Computed values

r²SCAN+rVV10 gives a Cl atom (in Cl5Si2; bonded to Si; one of 5 alike) of the adsorbed product of the step Ge-H* + Si2Cl6 → Ge-Si(SiCl3)Cl2* + HCl (SiCl3 = trichlorosilyl) on Ge(100)-(2×1):H with H–Ge–Ge–H dimers (coverage 0.78 per nm²) (remark: the product may have lower forms) a bond length d(Cl-Si) of 2.03 Å and a height z (z = 0 at the top heavy atom of the adsorbate-free surface) of 5.7 Å.